Compound & Symmetry & Case & Method & Remark & Surface energy [J/m^2] \\
\hline
La₂IrGa & Amm2 & (111) slab & DFT (r2SCAN) & - & 0.88 \\
La₃AlTe₆ & Cmc2₁ & (021) slab & r2SCAN+rVV10 & - & 0.51 \\
La4As3 & I-43d & (111) surface & DFT (r2SCAN) & - & 0.98 \\
TiPt₁₂In₃ & Im3̄m & (110) slab & DFT (r2SCAN) & - & 1.83 \\
Fe5Co4Ge & C2/m & (31-2) surface & DFT (r2SCAN) & - & 2.41 \\
LaPd₂Cu & I4/mmm & (213) slab & DFT (r2SCAN) & - & 0.84 \\
β-Pb₃V₂O₈ & - & (100) slab & DFT (r2SCAN) & - & 0.25 \\
In₂Te & P3̄m1 & (011̄1) slab & r2SCAN+rVV10 & - & 0.38 \\
La₃As₄ & I4̄3d & (611) slab & DFT (r2SCAN) & perhaps lowered by a distortion & 0.49 \\
SrZrSe₃ & Pnma & (101) slab & DFT (r2SCAN) & - & 0.30 \\
HfNbGe & I4/mmm & (001) slab & DFT (r2SCAN) & - & 1.89 \\
Ag₂HgSiSe₃S & P1 & (100) slab & DFT (r2SCAN) & - & 0.28 \\
cubic Dy₂O₃ & - & (111) slab & DFT (r2SCAN) & - & 1.10 \\
Mg₁₆Hf₇TcO₃₂ & C2/m & (100) slab & DFT (r2SCAN) & - & 1.17 \\
SrIr2Ge2 & I4/mmm & (103) surface & DFT (PBEsol) & - & 1.28 \\
CuZn2AlSe4 & I-4 & (110) surface & r2SCAN+rVV10 & - & 0.75 \\
YCu₂Ge₂ & I4/mmm & (116) slab & DFT (r2SCAN) & - & 1.22 \\
Ba₃Au₄Ga₄ & Immm & (107) slab & DFT (r2SCAN) & - & 0.65 \\
Hf2NbAl & Cmcm & (110) surface & DFT (r2SCAN) & - & 1.97 \\
PtPb2 & I4/mcm & (100) surface & DFT (r2SCAN) & - & 0.35 \\
Ag9Ge2O8(NO3) & P1 & (12-1) surface & DFT (r2SCAN) & perhaps lowered by a distortion & 0.50 \\
WMoNiP₃ & C2/m & (401) slab, spin polarization neglected & DFT (r2SCAN) & - & 1.67 \\
Ag2InBO4 & I-4 & (100) surface & DFT (r2SCAN) & - & 1.10 \\
CuAuInGaSe₄ & I4̄ & (110) slab & r2SCAN+rVV10 & - & 0.41 \\
A15 Nb₃Ge & Pm3̄n & (210) slab & DFT (r2SCAN) & - & 2.11 \\
Hf₇Cu₁₀ & Cmce & (221) slab & DFT (r2SCAN) & - & 2.16 \\
CuCrAs₂S₆ & C2 & (111) slab & r2SCAN+rVV10 & may be polar & 0.23 \\
CsErFeSe₃ & Cmcm & (110) slab & DFT (r2SCAN) & - & 0.41 \\
SrCu2As2 & I4/mmm & (105) surface & r2SCAN+rVV10 & - & 0.74 \\
BaPd₃Cu₂ & P6/mmm & (112̄0) slab & DFT (PBEsol) & - & 1.38 \\
Na2MgCrF7 & Imma & (110) surface & r2SCAN+U & - & 0.75 \\
ordered Ge₀.₀₆₂₅Si₀.₉₃₇₅F₄ & P4̄3m & (100) slab & DFT (r2SCAN) & - & 0.06 \\